Co2GeLaSi(100) (No. 107), 4.0 Å film by PET-OMAD-S (machine-learned potential) → surface formation energy 1.6 J m⁻²
CoFe2Pt(110) (No. 47), 8.5 Å film by DFT (PBE) (remark: doubtful: it includes the strain energy of another functional's geometry) → surface formation energy 2.0 J m⁻²
CO3Rb2(10-11) (No. 193), 4.1 Å film by revPBE (remark: doubtful: it includes the strain energy of another functional's geometry) → surface formation energy 0.0 J m⁻²
ordered Hf0.5Ti0.5Si(010) (No. 11), 5.5 Å film by DFT (PBE) (remark: doubtful: it includes the strain energy of another functional's geometry) → surface formation energy 1.9 J m⁻²
Si2N2O (Cmc21), (110) surface, 4.7 Å film by RPBE (remark: doubtful: it includes the strain energy of another functional's geometry) → surface formation energy 1.7 J m⁻²
YSc4N5 (C2/m), (100) surface, 4.6 Å film by PET-OMat-S+D3(BJ) (machine-learned potential) → surface formation energy 3.5 J m⁻²
C2NbSi(11-20) (No. 156), 6.4 Å film by PET-OMat-S (machine-learned potential) → surface formation energy 1.8 J m⁻²
ordered Mg0.25Cd0.75O(010) (No. 38), 8.7 Å film by DFT (PBEsol) → surface formation energy 2.0 J m⁻²
anatase HfO2 (I41/amd), (110) surface, 4.2 Å film by DFT (PBE) → surface formation energy 1.8 J m⁻²
WTiO4 (Pmma), (100) surface, 7.9 Å film by SevenNet-l3i5 (machine-learned potential) → surface formation energy 0.7 J m⁻²
MoSi6TaW(100) (No. 42), 6.8 Å film by DFT (PBEsol) → surface formation energy 2.4 J m⁻²
Pd3Rb2Se4(010) (No. 70), 11.1 Å film by DFT (PBEsol) → surface formation energy 0.8 J m⁻²